Relaxed structures from a DFT study of Si3Ge (P-4m2) with Be on 2.08% of the Si sites (7.5×10²⁰ cm⁻³); ordered alloy, periodic array of neutral dopants, site beside 2 Si and 2 Ge, at the undoped r2SCAN lattice

They can include metastable forms, forms that only their symmetry keeps from distorting, and reference structures, such as a clean host or a free molecule. Many lattices were held, and may come from another functional.

A doped cell (1 Be, 16 Ge and 47 Si atoms), relaxed in r2SCAN on the undoped crystal's lattice:
64
Lattice="0 0 -10.9852 7.7711 7.7711 5.4926 7.7711 -7.7711 -5.4926" pbc="T T T"
Ge 7.771 -7.734 -16.446
Si 7.862 -5.828 -14.977
Si 5.846 -5.828 -13.752
Si 9.714 -3.977 -12.486
Si 5.837 -3.892 -12.389
Ge 3.89 -3.881 -10.985
Ge 7.808 -3.886 -11.017
Ge 11.62 -3.886 -11.017
Ge 3.885 0.037 -10.954
Si 7.778 -5.828 -9.602
Si 7.773 -1.951 -9.588
Si 11.655 -1.951 -9.588
Si 3.879 -1.934 -9.581
Si 7.768 1.943 -9.578
Si 11.659 1.943 -9.578
Si 3.794 1.943 -9.484
Si 5.81 1.943 -8.259
Si 5.837 -5.828 -8.241
Si 9.714 -1.952 -8.237
Si 1.943 -1.925 -8.218
Si 5.829 -1.943 -8.239
Be 1.943 1.943 -8.239
Si 9.714 1.943 -8.241
Si 1.943 0.091 -6.994
Si 5.837 -3.887 -6.89
Si 9.714 -3.893 -6.876
Si 5.82 0.006 -6.896
Si 9.714 -0.002 -6.893
Si 13.608 0.006 -6.896
Si 5.82 3.879 -6.896
Si 9.714 3.888 -6.893
Ge 3.886 -3.885 -5.493
Ge 7.771 -3.922 -5.461
Ge 0.037 0 -5.524
Ge 3.849 0 -5.524
Ge 7.766 -0.005 -5.493
Ge 11.661 -0.005 -5.493
Ge 7.766 3.89 -5.493
Si 7.777 -1.951 -4.089
Si 11.65 -1.951 -4.089
Si 3.884 -1.934 -4.095
Si 3.878 1.943 -4.109
Si 7.769 1.943 -4.092
Si 11.659 1.943 -4.092
Si 7.777 5.837 -4.089
Si 9.714 -1.961 -2.726
Si 1.943 -1.934 -2.744
Si 5.828 -1.942 -2.746
Si 1.943 1.943 -2.746
Si 5.819 1.943 -2.748
Si 9.714 1.943 -2.744
Si 5.828 5.828 -2.746
Si 1.943 0.007 -1.383
Si 5.82 0.002 -1.398
Si 9.714 -0.003 -1.407
Si 13.608 0.002 -1.398
Si 5.82 3.884 -1.398
Si 9.714 3.888 -1.407
Ge 7.77 -0.001 0
Ge 11.657 -0.001 0
Ge 3.885 3.849 0.032
Ge 7.77 3.886 0
Si 7.773 5.837 1.398
Si 5.829 5.829 2.746

A doped cell (1 Be, 16 Ge and 47 Si atoms), relaxed in r2SCAN on the undoped crystal's lattice:
64
Lattice="0 0 -10.9852 7.7711 7.7711 5.4926 7.7711 -7.7711 -5.4926" pbc="T T T"
Be 7.773 -5.824 -15.054
Si 5.914 -5.826 -13.808
Si 9.631 -5.826 -13.807
Si 5.827 -3.916 -12.415
Si 9.717 -3.916 -12.414
Ge 7.772 -7.764 -11.006
Ge 3.894 -3.881 -10.989
Ge 7.772 -3.891 -11.005
Ge 11.651 -3.881 -10.99
Si 7.772 -5.827 -9.586
Si 7.772 -1.951 -9.586
Si 3.885 -1.937 -9.583
Si 11.659 -1.937 -9.584
Si 3.863 1.946 -9.561
Si 7.772 1.945 -9.583
Si 11.681 1.946 -9.561
Si 5.834 -5.827 -8.228
Si 9.711 -5.826 -8.228
Si 1.937 -1.93 -8.242
Si 5.83 -1.948 -8.238
Si 9.714 -1.949 -8.238
Si 13.607 -1.93 -8.242
Si 5.827 1.945 -8.245
Si 9.718 1.945 -8.244
Si 5.864 -3.885 -6.874
Si 9.68 -3.885 -6.874
Si 1.946 0.035 -6.922
Si 5.828 0 -6.897
Si 9.717 0 -6.897
Si 13.598 0.035 -6.922
Si 5.829 3.89 -6.897
Si 9.716 3.89 -6.897
Ge 3.897 -3.892 -5.495
Ge 11.647 -3.891 -5.494
Ge 3.879 0.001 -5.496
Ge 7.772 -0.008 -5.491
Ge 11.665 0.001 -5.496
Ge 7.773 3.898 -5.49
Ge 7.773 -7.645 -5.41
Ge 7.772 -4.005 -5.415
Si 7.772 -1.978 -4.114
Si 3.888 -1.944 -4.091
Si 11.656 -1.943 -4.091
Si 3.881 1.946 -4.093
Si 7.772 1.945 -4.092
Si 11.664 1.946 -4.092
Si 7.772 5.868 -4.113
Si 5.836 -1.951 -2.749
Si 9.708 -1.951 -2.749
Si 1.943 -1.932 -2.744
Si 13.601 -1.932 -2.744
Si 5.827 1.945 -2.746
Si 9.717 1.945 -2.746
Si 1.909 0.004 -1.379
Si 5.824 -0.003 -1.404
Si 9.72 -0.003 -1.404
Si 13.636 0.004 -1.379
Si 5.824 3.893 -1.405
Si 9.72 3.893 -1.405
Ge 3.877 0.012 0
Ge 7.772 -0.002 -0.003
Ge 11.668 0.012 -0.001
Ge 7.772 3.89 -0.004
Si 7.772 5.839 1.4
